DFT results

| crystal | space group | method | remark | result | expt. |
|---|---|---|---|---|---|
| Y2Co2Si | C2/c | r2SCAN | - | T_N 177 K; asymptotic Curie temperature 83 K | - |
| CaFe₂AsP | I4mm | r2SCAN | - | T_N 284 K | - |
| Ti3Zn2In | P4/mmm | r2SCAN | - | T_N 186 K; asymptotic Curie temperature 187 K; largest spin-wave velocity 13 km/s | - |
| TiAuGa | P63/mmc | r2SCAN | - | T_N 148 K; largest spin-wave velocity 49 km/s; velocity of the slowest spin waves 21 km/s | - |
| TlCoVS₃ | P2₁/m | r2SCAN | - | T_N 202 K; T_MF 585 K; largest spin-wave velocity 49 km/s; velocity of the slowest spin waves 6.1 km/s | - |
| SrMnIrP₂ | I4̄m2 | r2SCAN | - | T_N 320 K; energy span of the magnon dispersion 143 meV | - |
| TiPt3Zn2 | P4/mmm | r2SCAN | - | T_N 109 K | - |
| Y₂Cr₂Ge₂C | C2/m | r2SCAN | - | T_N 886 K; asymptotic Curie temperature -22 K; velocity of the slowest spin waves 53 km/s | - |
| LaMnInSe₃ | P2₁/m | r2SCAN | - | T_N 60 K; energy span of the magnon dispersion 38 meV | - |
| GdZnSbO | P4/nmm | r2SCAN | - | T_N 2.9 K | - |
| CaLaMo₂O₆ | Pm | r2SCAN | - | T_N 182 K; T_MF 292 K | - |
| HfCoCuGa | F-43m | r2SCAN | - | T_N 165 K; T_MF 209 K; largest spin-wave velocity 83 km/s; velocity of the slowest spin waves 57 km/s | - |
| RbCoVSe₃ | P2₁/m | r2SCAN | - | T_N 218 K; T_MF 567 K; largest spin-wave velocity 49 km/s | - |
| LuCr₄Al₈ | I4/mmm | r2SCAN | - | T_N 1660 K; largest spin-wave velocity 130 km/s; velocity of the slowest spin waves 110 km/s | - |
| NbCoRhCu | F4̄3m | r2SCAN | - | T_N 191 K; energy span of the magnon dispersion 181 meV; largest spin-wave velocity 79 km/s | - |
| Li4Fe3TeO12 | P2 | r2SCAN | - | T_N 43 K; T_MF 269 K; asymptotic Curie temperature -286 K | - |
| YFe₂P₂ | I4/mmm | r2SCAN | The state that began with all its spins parallel has lost its moments, and lies 7.1 meV per spin above this order in r2SCAN, which is far less than parallel spins do in the model. So its spins don't follow the model, and none of these values can be relied on | T_N 411 K; largest spin-wave velocity 150 km/s | - |
| CuFeAu₂O₆ | C2/c | r2SCAN | - | T_N 142 K; T_MF 275 K; asymptotic Curie temperature -267 K; energy span of the magnon dispersion 49 meV; largest spin-wave velocity 15 km/s; velocity of the slowest spin waves 9.6 km/s | - |
| LaMnInS₃ | P2₁/m | r2SCAN | - | T_N 46 K; T_MF 567 K | - |
| Eu₂Pb | Pnma | r2SCAN+U | - | T_N 120 K; T_MF 166 K; asymptotic Curie temperature -7.3 K; energy span of the magnon dispersion 20 meV | Néel temperature = 42 K (PbCl2 type, upper of two susceptibility peaks, other at 32 K), Curie-Weiss temperature = -7 K (PbCl2 type) |
| FeO | C2/c | r2SCAN | - | T_N 379 K; T_MF 466 K; asymptotic Curie temperature 63 K; energy span of the magnon dispersion 91 meV; largest spin-wave velocity 17 km/s; velocity of the slowest spin waves 10 km/s | FeO (Fm-3m): Curie-Weiss temperature = -570 K (fit above 198 K; probably not exactly stoichiometric, magnetic susceptibility); FeO (fcc Fe sublattice, Fm-3m): Néel temperature = 198 K |
| CaNi2Ga2 | I4/mmm | r2SCAN | - | T_N 65 K; T_MF 79 K; asymptotic Curie temperature 74 K | - |
| Sr₂AgIrO₆ | P1̄ | r2SCAN | - | T_N 103 K; largest spin-wave velocity 16 km/s | - |
| CsMnP | P4/nmm | r2SCAN | - | T_N 321 K | - |
| Mn(NH₃)₂Cl₂ | C2/m | r2SCAN+U+rVV10 | - | T_N 9.8 K; asymptotic Curie temperature -18 K; largest spin-wave velocity 0.82 km/s; velocity of the slowest spin waves 0.61 km/s | Mn(NH3)2Cl2 (Cmmm): Curie-Weiss temperature = -1 K (Curie-Weiss fit above 1.8 K) |
| SrZnCr(PO₄)₂ | P1̄ | r2SCAN+U | - | T_N 6.4 K | - |
| ScTaAl₂ | Pmmm | r2SCAN | - | T_N 67 K; T_MF 203 K; energy span of the magnon dispersion 504 meV; largest spin-wave velocity 21 km/s; velocity of the slowest spin waves 9.0 km/s | - |
| MnGeS₃ | P2₁/c | r2SCAN | - | T_N 24 K | - |
| Sr2InTiS5 | Cmc21 | r2SCAN | - | T_N 9.8 K; T_MF 50 K; asymptotic Curie temperature 39 K; largest spin-wave velocity 3.0 km/s | - |
| Cu3(TeO3)2F2 | C2/m | r2SCAN | - | T_N 55 K; T_MF 186 K; asymptotic Curie temperature -175 K; energy span of the magnon dispersion 178 meV; largest spin-wave velocity 20 km/s; velocity of the slowest spin waves 3.7 km/s | - |
| Ca₅Co₂N₆ | C2/c | r2SCAN | - | T_N 97 K; T_MF 391 K; asymptotic Curie temperature -601 K; energy span of the magnon dispersion 51 meV; largest spin-wave velocity 25 km/s; velocity of the slowest spin waves 6.5 km/s | - |
| YbCr₄Al₈ | I4/mmm | r2SCAN | - | T_N 1620 K; asymptotic Curie temperature -1310 K; energy span of the magnon dispersion 423 meV; largest spin-wave velocity 100 km/s | - |